compound, symmetry, system, theory, substitution energy [eV]
stannite-type copper zinc germanium sulfide, -, "Ga_{Ge} defect, 1-in-5 replacement", BEEF-vdW, -0.80
YAg5, "F-43m, no. 216", "Zn_{Ag} defect (6-fold site), 1-in-20 replacement", PET-OMat-S (machine-learned potential), -0.35